We ran revPBE on Al<sub>3</sub>Co<sub>3</sub>TaTi [No. 25] and found that its density of states N(E) averaged over approximately E<sub>F</sub> ± 0.2 eV is 0.896 states/eV per atom.

We ran DFT-PBE on PtSnZr<sub>2</sub>S<sub>8</sub> [No. 12] (+2.4% (100) biaxial strain, out-of-plane dimension fixed) (remark: doubtful) and found that its average electron effective mass is 0.47 m₀.

We ran EAM (force field) on Cu<sub>4</sub>Ag<sub>2</sub>PtNi [No. 123] ((001) biaxial strain, ε = -1.2%) and found that its mean atomic volume is 13.5 Å³/atom.

When SnPbSbCl [No. 38] is calculated with TPSS, the theoretical electronic band gap is 0.00 eV.

We ran PET-OMAD-S (machine-learned potential) on PbGe<sub>3</sub> [No. 160] (remark: without LO-TO splitting) and found that its highest Γ-point phonon frequency is 246 cm⁻¹.

We ran DFT-PBEsol on GaAlO3 [Cm] (+2% biaxial strain in the (001) plane) and found that its mean atomic volume is 10.3 Å³/atom.

We ran DFT-PBEsol on ordered Ge<sub>0.0625</sub>Si<sub>0.9375</sub> [No. 38] ((010) biaxial strain, ε = -1.6%) and found that its mean atomic volume is 19.8 Å³/atom.

When TiHfPb<sub>2</sub>O<sub>6</sub> [No. 25] is calculated with DFT-PBEsol, the ΔE<sub>f</sub> is -2.53 eV per atom.

When LiAsI<sub>4</sub> [No. 12] is calculated with GW (G0W0@LDA), the theoretical electronic band gap is 2.49 eV.

When InBr [No. 63] (uniaxially strained by +2% along [100]) is calculated with rev-vdW-DF2 (remark: without LO-TO splitting), the highest Γ-point phonon frequency is 97 cm⁻¹.

When LaRu2Cd2B [P4/mmm] (+1.5% biaxial strain in the (001) plane) is calculated with DFT-PBE, the density of states N(E) averaged over approximately E<sub>F</sub> ± 0.2 eV is 0.612 states/eV per atom.

We ran PET-MAD-S 1.6 (machine-learned potential) on Ga3Al2P5 [R3m] and found that its ΔE<sub>f</sub> is -0.61 eV per atom.

Measurements on Sr (Fm-3m) find a Poisson's ratio of 0.28 (fcc, polycrystal). When fcc Sr is calculated with DFT-PBEsol, the VRH Poisson's ratio is 0.289.

When Sc<sub>2</sub>Sb<sub>2</sub>S<sub>3</sub>Te<sub>3</sub> [No. 12] is calculated with PBE+D3(BJ), the Hill-averaged shear modulus G<sub>H</sub> is 22.41 GPa and the VRH-averaged elastic modulus E is 55.20 GPa.

We ran DFT-r2SCAN on Ta3NbN4O4 [Cm] and found that its a-axis length is 13.09 Å, its b lattice parameter is 3.862 Å, its unit cell dimension c is 6.741 Å, its volumetric mass density is 7.733 g/cc, its mean nearest-neighbour distance is 1.941 Å and its conventional-cell β is 107.7 °.

We ran WC on GaCu<sub>2</sub>Sr [No. 166] (+1% axial strain along [0001] at fixed cross-section) and found that its density of states N(E) averaged over approximately E<sub>F</sub> ± 0.2 eV is 0.478 states/eV per atom and its Fermi-surface average of v<sub>F</sub> is 6.370 10⁵ m/s.